Crystal & System & Theory & Remark & Charge state stable for all Fermi levels in the Si band gap [e] \\
\hline
interstitial O near the interface of Hf0.5Zr0.5O2/SiO2 on Si(001) & 1.7 Å into the amorphous Hf0.5Zr0.5O2 from interface 2, the first interface of SiO2 with Hf0.5Zr0.5O2, bonded to 1 Si + 1 Zr at charge -2 & DFT-HSE06 & one site in one model; shallow levels aren't counted; the defect moves or rebonds away from this site & -2 \\
O dangling bond (backed by one Si) with added CH3 near the interface of SiO2 on Si(001) (model 2) & 3.8 angstroms inside the SiO$_{2}$ (amorphous) from interface 2 & DFT-HSE06 & one site in one model; shallow levels aren't counted; a lower structure may be missing & 0.00 \\
a Si dangling bond (backed by three Si) with added F near the interface of HfO2/SiO2 on Si(001) (model 2) & 0.8 Å into the Si from interface 1, the upper (001) face of Si against SiO2 & HISS & one site in one model; shallow levels aren't counted; a lower structure may be missing & 0.00 \\
a Si vacancy with added 4 H near the interface of Si4O5N2 on Si(001) & 3.4 Å into the Si from interface 1 & HISS & one site in one model; shallow levels aren't counted & 0.00 \\
interstitial O in the Al$_{2}$O$_{3}$/Si(001) interface region & 0.7 Å into the Si from interface 2, the lower (001) face of Si against Al2O3, bonded to 2 Si at charge 0 & DFT-r2SCAN & one site in one model; shallow levels aren't counted & 0.00 \\
interstitial H near the interface of Si3N4 on Si(111) & 2.4 Å into the Si from interface 1, bonded to 1 Si at charge +1, bonded to 1 Si at charge -1 & DFT-r2SCAN & one site in one model; shallow levels aren't counted & 1 \\
an O vacancy with added F near the interface of HfO2 on Si(001) & 6.5 Å into the amorphous HfO2 from interface 1, the upper (001) face of Si against HfO2 & DFT-HSE06 & one site in one model; shallow levels aren't counted & 1 \\